DFT results

Formula & Symmetry & System & Method & Remark & Result & measured \\
\hline
monoclinic S3Sn2Sr & No. 12 & - & r2SCAN meta-GGA & doubtful: the cells may differ in a second way, such as a distortion that only some of them made, so their differences needn't come from the stated change & mean electronic relative permittivity 12.77 & - \\
hexagonal CLu2N2O2 & No. 194 & fixed Y2CN2O2 cell & HLE16 & - & mean electronic relative permittivity 3.418; long-wavelength refractive index (mean over directions) 1.849; birefringence (extraordinary less ordinary index) 0.311 & - \\
tetragonal AlBGaInSb4 & No. 82 & - & r2SCAN meta-GGA & doubtful & mean electronic relative permittivity 13.95; long-wavelength refractive index (mean over directions) 3.735 & - \\
TiO2(B) & C2/m & +1% uniaxial strain along [001] & r²SCAN+D3(BJ)-ATM & - & mean electronic relative permittivity 5.521; long-wavelength refractive index (mean over directions) 2.350 & unstrained TiO2 (anatase, I41/amd): refractive index 2.55 (visible); unstrained TiO2 (rutile, P42/mnm): electronic permittivity 7.37 (weighted mean over directions) \\
tetragonal AgK2O4Sb & No. 82 & biaxial ε∥ = +2%, (001) plane & AM05 & doubtful & mean electronic relative permittivity 3.611; long-wavelength refractive index (mean over directions) 1.900 & - \\
monoclinic AsAuKRb & No. 11 & biaxial ε∥ = -0.75%, (010) plane & SG4 & doubtful & mean electronic relative permittivity 7.140; long-wavelength refractive index (mean over directions) 2.672 & - \\
orthorhombic Al3As2BP2 & No. 42 & - & DFT (PBEsol) & doubtful & mean electronic relative permittivity 10.07; long-wavelength refractive index (mean over directions) 3.173 & - \\
NaRhS2 & R-3m & - & DFT-LDA & doubtful & mean electronic relative permittivity 11.85; long-wavelength refractive index (mean over directions) 3.442 & - \\
AgCd2AlTe4 & I-42m & at 6 GPa & r²SCAN+D3(BJ)-ATM & - & mean electronic relative permittivity 7.525; long-wavelength refractive index (mean over directions) 2.743 & - \\
NbRuBi & F-43m & - & AK13 & - & mean electronic relative permittivity 24.20; long-wavelength refractive index (mean over directions) 4.919; birefringence (extraordinary less ordinary index) 0.000 & - \\
rhombohedral Cl6GaTl & No. 148 & - & r2SCAN meta-GGA & - & mean electronic relative permittivity 4.779; long-wavelength refractive index (mean over directions) 2.186 & - \\
tetragonal CaN4SrTi2 & No. 99 & - & DFT (PBEsol) & doubtful & mean electronic relative permittivity 9.769; mean lattice thermal conductivity at 300 K 4.644 W/(m K); lattice thermal conductivity across the c axis at 300 K 5.189 W/(m K); lattice thermal conductivity along the c axis at 300 K 3.555 W/(m K); mean lattice thermal conductivity at 300 K with a single isotope of each element 4.672 W/(m K); long-wavelength refractive index (mean over directions) 3.126 & - \\
monoclinic AlCl4SeTa & No. 5 & - & DFT (PBEsol) & doubtful & mean electronic relative permittivity 6.628; long-wavelength refractive index (mean over directions) 2.574 & - \\
Al3GaC2O2 & Fmm2 & -1.6% uniaxial strain along [010] & AM05 & doubtful & mean electronic relative permittivity 5.705; long-wavelength refractive index (mean over directions) 2.389 & - \\
RbIBr2 & R-3m & - & r²SCAN+D3(BJ)-ATM & - & mean electronic relative permittivity 3.647; long-wavelength refractive index (mean over directions) 1.910; birefringence (extraordinary less ordinary index) 0.631 & - \\
tetragonal LaO4V & - & - & r2SCAN meta-GGA & - & mean electronic relative permittivity 3.914; long-wavelength refractive index (mean over directions) 1.978; birefringence (extraordinary less ordinary index) 0.206 & - \\